Relaxed structures from a DFT study of Cd on W's site in free-standing monolayer 2H-WSe2

They can include metastable forms and reference structures, such as a clean host or a free molecule. Learned potentials proposed many of the starting structures, and made any amorphous part.

A slab (CdSe72W35, charge -2), relaxed in rev-vdW-DF2:
108
Lattice="19.8263 0 0 -9.9132 17.1701 0 0 0 19" pbc="T T F"
Se 3.291 1.899 7.845
Se 6.612 1.907 7.821
Se 9.915 1.907 7.82
Se 13.222 1.906 7.82
Se -0.002 2.119 7.773
Se 1.667 4.843 7.806
Se 4.958 4.771 7.821
Se 8.262 4.769 7.823
Se 11.569 4.768 7.823
Se 14.874 4.767 7.82
Se -1.667 4.858 7.796
Se 6.609 7.631 7.821
Se 9.914 7.631 7.822
Se 13.219 7.63 7.821
Se -3.308 7.654 7.816
Se 0.001 7.664 7.817
Se 3.307 7.65 7.815
Se -4.943 10.484 7.815
Se -1.648 10.498 7.814
Se 1.645 10.497 7.815
Se 4.941 10.481 7.814
Se 8.26 10.49 7.82
Se 11.567 10.49 7.821
Se -6.558 13.308 7.806
Se -3.283 13.342 7.818
Se -0.003 13.348 7.814
Se 3.276 13.337 7.816
Se 6.553 13.305 7.805
Se 9.914 13.37 7.843
Se -8.099 16.123 7.782
Se 8.077 16.112 7.772
Se -4.89 16.196 7.806
Se -1.638 16.209 7.815
Se 1.631 16.208 7.816
Se 4.873 16.185 7.795
Se 16.56 1.886 7.861
Cd 19.813 0.006 9.5
W 4.961 2.863 9.501
W 8.265 2.86 9.501
W 11.567 2.857 9.501
W 14.873 2.86 9.5
W -1.647 3.007 9.5
W 1.682 2.978 9.501
W 6.609 5.725 9.501
W 9.915 5.722 9.501
W 13.223 5.724 9.501
W -3.312 5.762 9.501
W -0.003 5.772 9.501
W 3.313 5.761 9.501
W -4.955 8.589 9.501
W -1.653 8.604 9.501
W 1.655 8.603 9.501
W 4.954 8.587 9.501
W 8.259 8.583 9.501
W 11.569 8.583 9.501
W -6.582 11.423 9.502
W -3.293 11.439 9.502
W -0.002 11.448 9.501
W 3.291 11.436 9.501
W 6.581 11.421 9.5
W 9.914 11.442 9.501
W -8.176 14.237 9.501
W 8.176 14.224 9.5
W -4.922 14.289 9.502
W -1.64 14.302 9.502
W 1.635 14.299 9.501
W 4.913 14.287 9.5
W -6.505 17.131 9.502
W 6.485 17.092 9.5
W -3.27 17.159 9.502
W -0.003 17.167 9.501
W 3.268 17.157 9.501
Se 16.56 1.885 11.139
Se 3.291 1.9 11.158
Se 6.612 1.908 11.182
Se 9.915 1.908 11.182
Se 13.222 1.906 11.181
Se -0.002 2.118 11.227
Se 1.667 4.843 11.197
Se 4.958 4.771 11.181
Se 8.262 4.769 11.179
Se 11.568 4.768 11.178
Se 14.874 4.767 11.181
Se -1.667 4.857 11.206
Se 6.609 7.631 11.181
Se 9.914 7.631 11.179
Se 13.219 7.629 11.182
Se -3.308 7.654 11.186
Se 0.001 7.664 11.186
Se 3.307 7.65 11.188
Se -4.943 10.484 11.188
Se -1.648 10.498 11.188
Se 1.646 10.497 11.188
Se 4.942 10.481 11.187
Se 8.26 10.491 11.181
Se 11.567 10.49 11.181
Se -6.558 13.308 11.197
Se -3.283 13.342 11.185
Se -0.002 13.348 11.188
Se 3.277 13.337 11.185
Se 6.553 13.306 11.195
Se 9.913 13.37 11.158
Se -8.1 16.123 11.22
Se 8.076 16.112 11.228
Se -4.89 16.196 11.198
Se -1.637 16.209 11.188
Se 1.631 16.208 11.186
Se 4.873 16.185 11.205
